DFT results

Q: What does B3LYP-D4/C-PCM with 12 explicit outer waters give for the [WCl₂(OH)₃(H₂O)]⁻ anion in water (octahedral, triplet)?
A: The mean W–Cl bond distance is 2.476 Å, the mean bond length ⟨W–OH⟩ is 1.979 Å, the average W–O_w bond distance is 2.240 Å, the no. of H-bonds donated to outer H₂O is 5 and the number of H-bonds accepted from outer-shell waters is 8.